Computed values

GaIrMn [I-4m2, No. 119]
functional: r²SCAN
density: 10.35 g/cm³
energy above competing phases: 116 meV/atom
cohesive energy: 4.75 eV/atom
states at Fermi level: 0.28 per eV per atom

trisilicon tetranitride [I-42m, No. 121]
functional: r2SCAN+rVV10
density: 3.31 g/cm³
cohesive energy: 5.97 eV/atom
measured: Si3N4 (α, P31c): cohesive energy 3993.2 kJ/mol; Si3N4 (β, P63/m): density 3190 kg/m³ (theoretical pore-free density)